With detailed balance with unit sticking on optB88-vdW//rev-vdW-DF2, we obtain for Al(hfac)Cl2 adsorbed on Al/Cu-terminated η2-CuAl(001) (axes b < c < a) (hfac: hexafluoroacetylacetonate) (remark: the same calculation in rev-vdW-DF2 missed its lab check on binding energies) a log10 of the thermal desorption rate constant k$_{des}$ in s⁻¹ at 200 °C of -17.0, a log10 of the thermal desorption rate constant k$_{des}$ in s⁻¹ at 300 °C of -10.7 and a log10 of the thermal desorption rate constant k$_{des}$ in s⁻¹ at 400 °C of -6.4.

With r2SCAN meta-GGA, we obtain for a defect pair of a germanium dopant on a silicon site and the fluorine interstitial in quartz (silicon(IV) oxide) (space group P3$_{2}$21, no. 154) (in its lowest form at each charge) (remark: the supercell may bias an open shell's anisotropy; not checked against measurements) a P$_{min}$ (q = 0), lowest principal value of the elastic dipole tensor P$_{ij}$ (P > 0 for expansion) of -0.3 eV, an intermediate eigenvalue of the elastic dipole tensor in charge state 0 (positive for lattice expansion) of 1.7 eV and a largest principal value of the elastic dipole tensor in charge state 0 (positive for lattice expansion) of 8.8 eV.

Calculations on Si on Hf's site next to Si on Hf's site in monoclinic HfO2 (space group P21/c) (net spin 1 μB at charge -1 and 0 μB at charge -2) with r2SCAN meta-GGA (remark: one charge is never the lowest (negative U); the host also self-traps holes; such energies were too low in their lab check) yield a vertical transition energy for radiative hole capture, initial charge state -2 of 2.85 eV.

Calculations on a defect pair of an iron dopant on a gallium site and a zirconium dopant on a gallium site in monoclinic gallium sesquioxide (charge +1, spin 5/2, on the Ga site with 6 O at a mean 2.00 Å and the Ga site with 6 O at a mean 2.00 Å, about C1 symmetry, nucleus: O with 3 Ga at 1.87 to 2.09 Å and 1 Fe at 2.05 Å, 2.05 Å from the atom with the most spin) with HSE06 hybrid DFT yield a principal component of A(¹⁷O) with the smallest absolute value of -7.64 MHz, a ¹⁷O HFC principal value A$_{ii}$ (second largest in magnitude) of -7.86 MHz, a ¹⁷O principal hyperfine coupling constant (largest in magnitude) of -16.5 MHz and a core spin-polarisation contribution to A$_{iso}$(¹⁷O) of 2.38 MHz.

With DFT (PBEsol), we obtain for a Janus monolayer of SnS-type SiGeSe$_{2}$ with the SiSe half above and the GeSe half below (in a form with no polar shift, on the polar form's lattice) (remark: not checked against measurements; the gap closes, so it's sensitive to the k-mesh) an E$_{tot}$ w.r.t. the polar form of 61.94 meV per 4-atom cell.

With r2SCAN molecular dynamics, we obtain for a lattice W atom given an initial recoil energy in tungsten(IV) sulfide (2H polytype, bonded to 6 S, 150-atom cell at 0 K, at r2SCAN+rVV10's lattice, kicked about 3° off [-1010], 38° from pointing at a bonded neighbour, on a line that passes 1.5 Å from the S atom 1.9 Å ahead) a peak kinetic energy of the most energetic secondary recoil for a primary recoil of 6.91 eV of 0.9 eV, a peak kinetic energy of the most energetic secondary recoil for a primary recoil of 11.9 eV of 1.5 eV, a peak kinetic energy of the most energetic secondary recoil for a primary recoil of 17.2 eV of 2.3 eV, a peak kinetic energy of the most energetic secondary recoil for a primary recoil of 24.8 eV of 3.4 eV, a peak kinetic energy of the most energetic secondary recoil for a primary recoil of 29.7 eV of 4.0 eV and a peak kinetic energy of the most energetic secondary recoil for a primary recoil of 35.7 eV of 5.1 eV.

Calculations on a defect pair of a tin dopant on a gallium site and a vacant indium site in indium gallium zinc oxide (space group P2/m, no. 10) (with its cations ordered, on the In site with 6 O neighbours at a mean 2.19 Å, net spin 1 μB at charge -1 and 0 μB at charge -2) with HISS (remark: the same atoms are lower as another defect; this method missed its lab check) yield an E(2-/-) - E$_{VBM}$ of 1.81 eV and an E$_{CBM}$ - E(2-/-) of 2.23 eV.

With DFT (PBEsol), we obtain for the band of the Mo-Cl stretch of Cl bonded to Mo (one mode per cell) at the reacting site after the step MoO2Cl2 → MoO2Cl* + Cl* on clean (100) face of germanium with p(2×2)-ordered buckled dimers (1.3 nm² cell) (remark: the product may have lower forms) a vibrational frequency in the harmonic approximation of 405 cm⁻¹.

With ωB97M-V/SMD//B3LYP-D4, we obtain for the sixth transition state in the aqueous cleavage of the Ge-N bond of GeF3-NHGe(OH)3 (a cluster model of the oxidised surface of a nitride of Ge) by HF2⁻ (3 further explicit waters, etchant at 1 mol/L, associative path; at this point: Ge-N breaks and H transfer) an IAO atomic charge at the Ge centre of 1.91 e and an IAO charge on the leaving N of -0.98 e.

Calculations on the gold interstitial in wurtzite beryllium monoxide with r2SCAN meta-GGA (remark: the guest may have taken a host atom's site) yield a distance between Au and its nearest neighbor Be in the -1 charge state of 2.05 Å.

Calculations on an In atom (bonded to 6 O; 3.19 Å from the defect) at interstitial H (charge +1; as a hydroxyl; nearest metals Zn at 2.5 Å, Zn at 2.5 Å, Zn at 2.6 Å, In at 2.7 Å and In at 3.2 Å) in amorphous indium gallium zinc oxide with an atomic ratio of In:Ga:Zn = 2:1:3 with HSE06 on r2SCAN geometries (remark: such values missed their lab check, which had only other elements; a learned potential made the glass; includes a lasting rearrangement of the glass) yield a ¹¹⁵In NQCC (C_Q) of 278 MHz.

Calculations on a defect pair of a nitrogen dopant on an oxygen site and an yttrium dopant on a zirconium site in monoclinic zirconium(IV) oxide (charge +3, spin 1/2, on the O site with 3 Zr at a mean 2.09 Å, about C1 symmetry, nucleus: Zr with 6 O at 2.07 to 2.20 Å and 1 N at 2.42 Å, 2.42 Å from the atom with the most spin) with DD-PBE0 on HSE06 geometries (remark: the isotropic part lacks core polarization) yield a b(⁹¹Zr) (axial hf coupling, A∥ = a + 2b) of 0.65 MHz.

Calculations on the reactant complex of the gas-phase reaction Ru(dmbd)(CO)2 + Si(CH3)(OSiH3)3 → Ru(Si(OSiH3)3)(dmbd)(CH3)(CO)2 (singlet; second reactant: a molecular model of a methyl; surface modeled: a low-k organosilicate; dmbd: 2,3-dimethylbutadiene) with PW6B95-D3(BJ)//ωB97X-D3(BJ) (remark: not checked against measurements) yield a relative enthalpy ΔH at 298 K (isolated reactants taken as zero) of -119.7 kJ/mol.

With PBEsol on HSE06 geometries, we obtain for a defect pair of a cadmium dopant on a gallium site and a cadmium dopant on a gallium site in gallium mononitride (charge +1, spin 3/2, about C1 symmetry, nucleus: Ga with 4 N at 1.90 to 1.96 Å, 4.09 Å from the atom with the most spin) (remark: the isotropic part lacks core polarization) a gallium-69 contact hyperfine constant of -20.9 MHz and an axial hyperfine coupling constant b of ⁶⁹Ga (with A∥ = a + 2b) of 0.77 MHz.

With optB88-vdW//rev-vdW-DF2, we obtain for RuF5 adsorbed on Ru/Si-terminated CsCl-type RuSi(110) precovered with 6.2 Cl per nm² (0.97 nm² cell) (remark: the same calculation in rev-vdW-DF2 missed its lab check on clean surfaces; the surface itself rearranges; an adsorbed state may be short-lived; the search may have missed a lower arrangement of the layer) an adsorption energy E$_{ads}$ (negative = bound) of -3.15 eV and a change in adsorbate binding energy from the clean surface (positive = weakened, negative = strengthened) of 1.52 eV.

With PBEsol ΔSCF on r2SCAN+rVV10 geometries, we obtain for an S atom (bonded to 4 W of the surface) of reacted SF4 (split into S (on W) and 4 × F (on W)) on pristine tungsten (110) substrate (coverage 0.88 per nm²) (remark: not checked against measurements; other products may be lower) an E$_{B}$(S 2p3/2) + Φ(adsorbate-free surface) − E$_{B}$(S 2p3/2 of S bonded to 4 F in gas-phase SF$_{4}$) of -10.08 eV.

Calculations on the (4 3 -1) free surface of tungsten silicide (C11b structure, unreconstructed, vicinal to (110), third lowest-energy edge termination in PBEsol at midway chemical potentials, whose least coordinated atom is W with 5 neighbours, with 1 fewer Si atom per period than the crystal and its terraces would have) with LDA on rescaled PBEsol geometries (remark: not checked against measurements) yield a surface energy σ (chemical potentials midway between the pure elements' limits) of 3.08 J/m^2.

Calculations on a defect pair of an oxygen dopant on a sulfur site and a selenium dopant on a sulfur site in molybdenite (moly disulfide) (space group P6$_{3}$/mmc, no. 194) (2H polytype, at the measured lattice, charge 0, C1 symmetry, atom: the defect's O, with 3 Mo as neighbours) with r2SCAN meta-GGA yield an Einstein wavenumber ν̃_E in the stiffest direction with the remaining atoms held fixed of 523 cm⁻¹, an Einstein wavenumber along the intermediate principal axis (all other atoms fixed) of 473 cm⁻¹ and a lowest principal Einstein frequency of the atom with the rest of the lattice held fixed of 463 cm⁻¹.

Calculations on an In atom (bonded to 5 O; to 6 O without the defect; 3.63 Å from the defect) at interstitial H (charge -1; as H on metal; nearest metals In at 1.8 Å, In at 2.0 Å, In at 3.0 Å, In at 3.4 Å and Ga at 3.5 Å) in non-crystalline In-Ga oxide of metal composition In:Ga = 2:1 with HSE06 on r2SCAN geometries (remark: such values missed their lab check, which had only other elements; a learned potential made the glass; usually not the lowest form at this charge; includes a lasting rearrangement of the glass) yield a ¹¹⁵In NQCC (C_Q) of 347 MHz.

Calculations on InGaZnO4 (R3m) with Te on 11.1% of the In sites (1.4×10²¹ cm⁻³) (crystal with Ga and Zn in separate layers, periodic array of neutral dopants, at the undoped r2SCAN lattice, site symmetry m, no spin-orbit coupling) with TASK on r2SCAN geometries (remark: not checked against measurements; another form is close in energy, and other methods may prefer it) yield an impurity scattering potential for electrons (rms matrix element times cell volume) at q = 0.73 Å⁻¹ and 1.51 eV from the conduction band edge of 100 eV Å³.

With r2SCAN ΔSCF on r2SCAN+rVV10 geometries, we obtain for an N atom (in C8H25HfN4; bonded to H, 2 C and Hf; donating an H bond to O) of reacted Hf(NMe2)4 (turned into C8H25HfN4 (with H from the slab, on O)) on hydroxylated wurtzite ZnO(10-10) with 3.0 terminal OH, 3.0 bridging OH and 3.0 H$_{2}$O per nm² (coverage 0.75 per nm²) (remark: not checked against measurements; other products may be lower) a N 1s core-electron binding energy shift (ΔCEBE) relative to N coordinated by 2 C and one Hf in the free TDMAH molecule of 1.15 eV, an initial-state contribution to the N 1s core-level shift relative to N bonded to 2 C and Hf in gas-phase Hf(NMe2)4 of 1.50 eV and a final-state contribution to the N 1s binding energy shift relative to N bonded to 2 C and Hf in gas-phase Hf(NMe2)4 of -0.35 eV.

With r2SCAN on r2SCAN+rVV10 geometries, we obtain for a C atom (bonded to 3 H and N) of intact adsorbed HNEtMe on pristine ruthenium (0001) substrate (coverage 0.99 per nm²) a ground-state QTAIM charge of C of 0.28 e, a C Bader charge (core-hole state, incl. hole charge) of -0.81 e and a number of electrons gained by the adsorbate on core-hole formation from Bader analysis, which overestimates the charge transfer of 0.41.

Calculations on a defect pair of a carbon dopant on an oxygen site and a silicon dopant on a hafnium site in hafnium zirconate (space group Pc, no. 7) (polar orthorhombic phase, Hf and Zr in alternate (001) planes, charge -2, at a 4-fold site of O, C1 symmetry) with HSE06 at r2SCAN's lattice (remark: the structure may be metastable in r2SCAN) yield an interatomic distance d_Si–O from the defect Si, averaged over 3 adjacent O atoms of 1.689 Å and a length of the defect's C-Si bond of 1.815 Å.

With ωB97X-D3(BJ), we obtain for the transition state of the gas-phase reaction RuCp2 + Si(OCH3)(OSiH3)3 → Ru(CH3O)Cp + Si(OSiH3)3(cyclo[CHCHCHCHCH]) (singlet path, step 2 of 2; second reactant: a molecular model of a methoxy group; surface modeled: silica) (remark: another of the model's groups binds in the highest saddle, which may lie too low) a Si–C distance (bond formed in the reaction) of 2.15 Å and a Mayer bond order (MBO) of the Si–C bond created during the reaction of 0.52.

Calculations on a free-standing ZrO$_{2}$ slab (parent phase: polar orthorhombic Pca21, orientation: (001), cation layers: 6) (polar axis c, 1×2 cell, with 2 × (OH⁻ added on the positive face and H⁺ added on the negative face), doped with 2 Ga for Zr and 1 O vacancy per 53 Å² cell, dopants in the outermost cation layer at the polarization's positive face) with r2SCAN on r2SCAN+rVV10 geometries (remark: the same calculation in r2SCAN+rVV10 missed its lab check; includes a lasting rearrangement of the host; the doped film is only metastable with the dopants in the middle; includes a rearrangement of a face with the dopants in the middle) yield an E$_{seg}$(Ga) vs. slab center, negative means segregation is favored of -0.563 eV per Ga.

With r2SCAN+rVV10, we obtain for the reaction ZnEt2 → ZnEt* + Et* (dissociative adsorption) on clean rutile TiO$_{2}$(110) (1.15 nm² cell) (remark: sensitive to the slab's thickness) a Bader charge on the reacting Ti atom in the transition state of 2.30 e, a Bader charge on the reacting O atom in the transition state of -1.16 e, a Bader charge on the reacting Zn atom in the transition state of 0.91 e and a Bader charge on the reacting C atom in the transition state of -0.51 e.

With transition-state theory on RPBE//r2SCAN+rVV10, we obtain for the reaction H2Se(g) → SeH* + H* (dissociative adsorption; SeH goes to the Ga atom and H to the P atom) at two bonded surface atoms (bare Ga and bare P) on clean (110)-oriented GaP surface (1.25 nm² cell) (remark: r2SCAN+rVV10 missed its lab check on barriers) a base-10 logarithm of the forward reaction rate (s⁻¹ per vacant site) for the gaseous reactant at 1 Torr and 400 °C of 0.1, a base-10 logarithm of the forward reaction rate (s⁻¹ per vacant site) for the gaseous reactant at 1 Torr and 550 °C of 0.6, a base-10 logarithm of the forward reaction rate (s⁻¹ per vacant site) for the gaseous reactant at 1 Torr and 700 °C of 0.9, a base-10 log of the elementary-step rate constant, in s⁻¹, from the adsorbed initial state at 400 °C of 9.0, a base-10 log of the elementary-step rate constant, in s⁻¹, from the adsorbed initial state at 550 °C of 9.8 and a base-10 log of the elementary-step rate constant, in s⁻¹, from the adsorbed initial state at 700 °C of 10.3.

With LAK on r2SCAN geometries, we obtain for an O atom (bonded to 3 In; 2.83 Å from the defect) at interstitial H (charge -1; as a hydroxyl; nearest metals In at 2.5 Å, In at 2.6 Å, In at 2.8 Å, In at 2.9 Å and In at 3.0 Å) in non-crystalline In$_{2}$O$_{3}$ (remark: such values missed their lab check; a learned potential made the glass; it may ionize in a larger cell; metals trap two of the electrons, and in HSE06 such forms are almost never as stable as charge +1; includes a lasting rearrangement of the glass) a ¹⁷O C_Q of 3.54 MHz.

With RPBE, we obtain for arsenic diffusion along the Σ5 (310)[001] symmetric tilt grain boundary in fcc rhodium (remark: the same calculation in r2SCAN missed its lab check) an energy of substitutional As above the most favourable As configuration there of 0.00 eV, an energy of the As–vacancy pair on the Rh lattice sites above the As ground-state configuration there of 0.87 eV and an energy penalty for As as an interstitial or interstitialcy relative to its most stable state there of 0.28 eV.

With PW6B95-D3(BJ)//ωB97X-D3(BJ), we obtain for the association complex formed by TaH$_{3}$I$_{2}$ and AlH$_{3}$ in the gas phase before they exchange ligands to yield TaH$_{4}$I and AlH$_{2}$I (singlet) (remark: not checked against measurements) a relative enthalpy ΔH at 298 K (isolated reactants taken as zero) of -198.2 kJ/mol.

Calculations on a defect pair of substitutional germanium and substitutional magnesium in cubic diamond (carbon) (charge +1, spin 1/2, about Cs symmetry, nucleus: C with 3 C at 1.47 to 1.64 Å, 1 Mg at 1.83 Å and 1 Ge at 2.35 Å, 3.01 Å from the atom with the most spin, mean of 2 alike) with HSE06 hybrid DFT yield a ¹³C hyperfine A-tensor eigenvalue closest to zero of 2.44 MHz, a principal ¹³C hyperfine coupling constant of intermediate magnitude of 2.61 MHz, a principal ¹³C hyperfine coupling constant of largest magnitude of 22.6 MHz and a core contribution to A$_{iso}$(¹³C) of -7.40 MHz.

With PW6B95-D3(BJ)//ωB97X-D3(BJ), we obtain for the ligand-exchange reaction ZrCl$_{4}$ + Al(N(CH$_{3}$)$_{2}$)3 → Zr(N(CH$_{3}$)$_{2}$)Cl$_{3}$ + Al(N(CH$_{3}$)$_{2}$)2Cl in the gas phase (remark: not checked against measurements) a ΔH$_{r}$(T = 298 K) of -22.8 kJ/mol.